RuNiSi2 (P4mm, tetragonal); optB88-vdW; E_form -0.37 eV per atom
ZnHg3Te4 (R3m, rhombohedral); SevenNet-0 (machine-learned potential) (remark: without LO-TO splitting); maximum zone-center phonon frequency (no LO-TO splitting) 152 cm^-1
KRb3BrCl3F4 (Amm2, orthorhombic); GGA-PBEsol; bulk modulus K 22 GPa
Li10N3Br (P-6m2, hexagonal), +1% biaxial strain in the (0001) plane; r2SCAN+D3(BJ); calculated minimum vertical band gap 2.217 eV
MgRh5 (R32, rhombohedral), -1.2% biaxial strain in the (0001) plane; HSE; density of states within about 0.2 eV of the Fermi energy 0.914 states/eV per atom; total energy per atom referenced to zero strain 5.721 meV per atom; mean in-plane normal stress in the tension-positive convention -5.430 GPa
K4IClBr2 (I-4, tetragonal), +1.5% biaxial strain in the (001) plane; HSEsol; calculated minimum vertical band gap 4.978 eV
TiNiAl2 (P4/mmm, tetragonal); r²SCAN; mean atomic volume 13.8 Å^3/atom
PbSi2Ge3 (P3m1, trigonal); PET-OMAD-S (machine-learned potential); elastic tensor component C44 22.29 GPa; isotropic Poisson ratio (VRH) 0.304; polycrystalline longitudinal elastic wave velocity v_l 4.142 km s⁻¹; isotropic aggregate V_S 2.196 km s⁻¹; elastic Debye temperature θ_D 252.4 K